{"formula": "ordered NaCl0.5Br0.5", "sg": "R-3m", "case": "+2% (10-10) biaxial strain, out-of-plane dimension fixed", "xc": "PBE", "static dielectric constant": 7.6}